Calculated properties

When the reaction Ir(cod)(Cp)* → Ir(cyclo[CCH2CH2CHCHCH2CH2CH])(Cp)* + H* on Ir(211) (cod: 1,5-cyclooctadiene) is calculated with rev-vdW-DF2 (remark: this method missed its lab check; an adsorbate's ring lies on the surface, and has nearly left its metal; the barrier may be far too high, as the path may not begin at the reactant's lowest pose), the activation barrier relative to the adsorbed reactant is 1.06 eV.